HSE06 predicts that ZnBeO$_2$ [P4$_1$2$_1$2] has a theoretical band gap of 4.60 eV. the study of doping limits (r2SCAN, against HSE06's band edges) gives Zn$_{2}$YNdAs$_{2}$O$_{2}$ [R3m] a p-type doping limit above the valence-band top of -0.72 eV. r2SCAN+rVV10 gives Cd32O31F [Pm-3m] (no spin) a volume of 13.0 Å³/atom. r2SCAN gives a NbIn$_7$Sb$_8$(110) slab [F-43m] an adsorption energy of whole CH4 in r2SCAN of -0.08 eV. r2SCAN predicts that a Ba$_6$Ca$_2$ZnSe$_3$O$_{18}$(0001) slab [P-3m1] (remark: may be polar) has a surface energy of 1.32 J/m2. r2SCAN+rVV10 gives a SrTi$_4$Zn(0001) slab [P-3m1] a surface energy of 0.39 J/m2. r2SCAN gives a Ni$_5$Ir$_2$Zn(100) slab [P4/mmm] a surface energy of 2.21 J/m2. PBEsol gives Ti$_2$Nb$_3$S$_4$ [C2/m] a bulk modulus of 127 GPa. r2SCAN predicts that TlNb$_3$O$_8$ [Cmm2] has a theoretical least direct gap of 2.17 eV. r2SCAN+rVV10 predicts that Cd$_2$BeTe$_3$ [Cmc2$_1$] has a formation energy of -0.48 eV/atom. r2SCAN gives MnRh$_2$Ga$_2$Al$_2$ [R-3m] a bulk modulus of 147 GPa. r2SCAN predicts that neutral $\mathrm{V_{N}}$ in Zr$_4$TaN$_5$ [I4/mmm] (N-rich conditions) has a formation energy of 1.16 eV. r2SCAN predicts that RuPdGa$_2$ [Pmma] has a formation energy of -0.49 eV/atom. r2SCAN+U predicts that Al$_3$MoO$_6$ [R-3] has a density of 4.88 g/cm³ and an energy above competing phases of 20 meV/atom. r2SCAN+rVV10 gives InGaSb2 [I-42d] a bulk modulus of 51 GPa. r2SCAN predicts that Mg$_9$PtAu$_8$Sn$_9$ [I-4m2] has a formation energy of -0.50 eV/atom.